Simulation summary

Formula & Space group & System & Functional & Strain energy [meV per atom] & Tension-positive uniaxial stress [GPa] \\
\hline
Ga2InP2As & Imm2 & -2.4% uniaxial strain along [100], other dimensions held & GFN1-xTB (tight binding) & 5.223 & -3.017 \\